yttrium vanadate in P4/nbm / r2SCAN / bulk modulus: 153 GPa; vs measured: YVO4 (I41/amd): bulk modulus = 138 GPa
Ca2Sc2O5 in C2/m / MACE-MPA-0 (machine-learned potential) / enthalpy of formation: -3.38 eV per atom
Ga<sub>4</sub>NP<sub>2</sub>Sb in P3m1, uniaxial strain ∥ [1-100]: +2% / HSE06 / V/N: 20.1 Å³ per atom
SrZnPd<sub>2</sub>Ga in I-4m2 / PET-OMAD-S (machine-learned potential) / V/N: 19.6 Å³ per atom
ordered CdS<sub>0.8</sub>Se<sub>0.2</sub> in Cm / PBEsol / lowest zone-centre optic mode frequency (negative when imaginary): 40.18 cm-1
La2InSn in P4/mmm / HSE06 / enthalpy of formation: -0.71 eV per atom
YAgGa in P63/mmc / MS-PBEl / electronic density of states near the Fermi level (within about 0.2 eV): 0.529 states/eV per atom
Hf<sub>2</sub>CN in Pmma / HSE06 (remark: doubtful: it includes the strain energy of another functional's geometry) / enthalpy of formation: -1.28 eV per atom
Au<sub>2</sub>SiSe<sub>3</sub> in Cmc2<sub>1</sub> / rVV10 (remark: doubtful: it relaxed to a cell whose proportions differ from the given one's by over 8%) / m<sub>h</sub>* (harmonic average over directions): 0.671 m0 / G<sub>H</sub>: 10.11 GPa / Young's modulus (Voigt–Reuss–Hill average): 26.61 GPa / VRH Poisson's ratio: 0.316
CsHBrI in Pm / MVS (remark: doubtful) / m<sub>h</sub>* (harmonic average over directions): 1.322 m0
Fe<sub>3</sub>Ni<sub>3</sub>Sb<sub>2</sub>As in P-6 / r2SCAN (remark: not the ground state; without LO-TO splitting) / highest optical phonon frequency at Γ: 278 cm-1
AlAsS<sub>4</sub> in I-4 / r2SCAN+D4 / V/N: 23.5 Å³ per atom